DFT results

- NF3 adsorbed on dried amorphous SiO2, with strained, exposed Si and 1.4 free OH per nm², coverage 0.69 per nm², reacted: split into NOF (with O from the surface, unbound) and 2 × F (on Si), 2 F-N bonds opened: rev-vdW-DF2//r2SCAN+rVV10 (remark: the same calculation in r2SCAN+rVV10 missed its lab check; one small patch, and a learned potential made the glass; the surface is metastable, as it has a lower form; other products may be lower) reactive chemisorption energy, gas-phase reference (negative = exothermic) -5.13 eV
- PH3 precursor or reactant on an unpassivated β-Si3N4(0001) surface, coverage 0.67 per nm², reacted: split into PH2 (on Si) and H (on N), 1 P-H bond opened: RPBE-D3//r2SCAN+rVV10 (remark: not checked against measurements; the surface is metastable, as it has a lower form; other products may be lower) reactive chemisorption energy, gas-phase reference (negative = exothermic) -1.92 eV
- H2S on the monoclinic HfO2(-111) facet, hydroxylated with 2.3 terminal and 2.3 bridging OH per nm² and carrying 2.3 H2O per nm², coverage 0.76 per nm², reacted: split into SH (on Hf) and H (on O), 1 S-H bond opened: RPBE-D3//r2SCAN+rVV10 (remark: not checked against measurements; other products may be lower) reactive chemisorption energy, gas-phase reference (negative = exothermic) -0.53 eV
- Br2 on clean NiAl(110), coverage 1.08 per nm², reacted: split into 2 × Br (on Al and Ni), 1 Br-Br bond opened: RPBE (remark: the same calculation in r2SCAN+rVV10 missed its lab check) reactive chemisorption energy, gas-phase reference (negative = exothermic) -2.75 eV
- TMI on a clean Co(0001) surface, coverage 1.19 per nm², reacted: split into InCH3 (on Co) and 2 × CH3 (on Co), 2 In-C bonds opened: rev-vdW-DF2 (remark: the same calculation in r2SCAN+rVV10 missed its lab check) reactive chemisorption energy, gas-phase reference (negative = exothermic) -2.92 eV
- iPrOH adsorbed on bare TiN(111), ending in Ti, coverage 1.08 per nm², reacted: split into C3H7O (on Ti) and H (on Ti), 1 O-H bond opened: rev-vdW-DF2 (remark: the same calculation in r2SCAN+rVV10 missed its lab check; other products may be lower) reactive chemisorption energy, gas-phase reference (negative = exothermic) -4.35 eV
- NH(ads) on Si0.5Ge0.5(100)-(2×1)-H, with two H per dimer, one on each atom, coverage 0.82 per nm², reacted: NH2 (with H from the surface, on Si): ωB97M-V//r2SCAN+rVV10 (remark: not checked against measurements; one random arrangement of the alloy; other products may be lower) reactive chemisorption energy, gas-phase reference (negative = exothermic) -4.81 eV
- CF2 on the fully Si–CH3 terminated Si(111) surface, coverage 0.87 per nm², reacted: C2H3F2 (with CH3 from the surface, on Si): HSE06-D3//r2SCAN+rVV10 (remark: not checked against measurements; other products may be lower) reactive chemisorption energy, gas-phase reference (negative = exothermic) -2.10 eV
- SiF4 adsorbed on bare Mo(110), coverage 0.89 per nm², reacted: split into SiF3 (on Mo) and F (on Mo), 1 Si-F bond opened: r2SCAN+rVV10 (remark: this method missed its lab check; other products may be lower) reactive chemisorption energy, gas-phase reference (negative = exothermic) -1.42 eV
- GeH4 adsorption on clean Ia-3 In2O3(111), coverage 0.56 per nm², reacted: split into GeH3 (on O) and H (on O), 1 Ge-H bond opened: r2SCAN+rVV10 (remark: not checked against measurements; electrons probably enter the slab's conduction band, so it's sensitive to the cell and method; other products may be lower) reactive chemisorption energy, gas-phase reference (negative = exothermic) -0.68 eV
- PCl3 adsorbed on bare Ru(0001), coverage 0.99 per nm², reacted: split into P (on Ru) and 3 × Cl (on Ru), 3 P-Cl bonds opened: rev-vdW-DF2 (remark: the same calculation in r2SCAN+rVV10 missed its lab check; other products may be lower) reactive chemisorption energy, gas-phase reference (negative = exothermic) -6.89 eV
- adsorbed Al2Cl6 on bare Cu(111), coverage 1.14 per nm², reacted: split into Al2Cl5 (on Cu) and Cl (on Cu), 2 Al-Cl bonds opened: vdW-DF2 (remark: the same calculation in r2SCAN+rVV10 missed its lab check; other products may be lower) reactive chemisorption energy, gas-phase reference (negative = exothermic) -0.32 eV